compound  space group  functional  result
yttrium cobalt germanide Y3Co2Ge3  Cmcm, No. 63  DFT (r2SCAN)  field gradient Vzz (Co) -5.75 ×10²¹ V/m²; field gradient's asymmetry (Co) 0.89; quadrupole coupling size (Co) 58.4 MHz; highest NQR line (Co) 11.5 MHz
V4C2AsS  P-6m2  DFT (r2SCAN)  interband ε2 (3 eV) 9.3; interband ε2 (5 eV) 15
Mg8AgIn2  P4/mmm  DFT (r2SCAN)  mean Bader charge (Mg) 1.12 e; mean Bader charge (Ag) -2.89 e; mean Bader charge (In) -3.05 e
Zr-Ir-Cu-Al compound Zr3Ir2CuAl3  P-62m, No. 189  DFT (r2SCAN)  calculated band gap with spin-orbit coupling 0.00 eV
Ag2TeSe2S  Cmc2_1, No. 36  r²SCAN+rVV10  hole mass (along a) 1.2 m_e; hole mass (along c) 2.0 m_e; hole mass (along b) 3.8 m_e
ScGaSn  Cmcm  DFT (r2SCAN)  states at the Fermi level 0.50 per eV per atom
LiFe(CO3)(SO4)  P2_1, No. 4  r²SCAN+U  nearest neighbours (C–O) 1.23 Å; nearest neighbours (S–O) 1.46 Å; nearest neighbours (Li–O) 1.87 Å; nearest neighbours (Fe–O) 2.00 Å
Zr3CN2  P-3m1, No. 164  DFT (r2SCAN)  elastic constant (C11) 470 GPa; elastic constant (C12) 133 GPa; elastic constant (C13) 149 GPa; elastic constant (C33) 446 GPa; elastic constant (C44) 182 GPa; elastic constant (C14) 21.1 GPa
lanthanum palladium germanide La2PdGe  Amm2, No. 38  DFT (r2SCAN)  nearest neighbours (Pd–Ge) 2.84 Å; nearest neighbours (La–Pd) 3.13 Å; nearest neighbours (La–Ge) 3.14 Å
C9H8BrIOSe  P2_1, No. 4  r²SCAN+rVV10 shifted to the HSE06 gap  refractive index at 589 nm (along b) 1.71; refractive index at 589 nm (at 37° from c) 1.92; refractive index at 589 nm (at 18° from a) 2.20
ZnFeTi(PO4)3  R3c, No. 161  r²SCAN+U  bulk modulus 146 GPa
Rb2NaUSe4  P2/m  r²SCAN+rVV10  energy above hull 16 meV/atom; cohesive energy 3.90 eV/atom; density 5.06 g/cm³; formation energy with spin-orbit coupling -1.458 eV/atom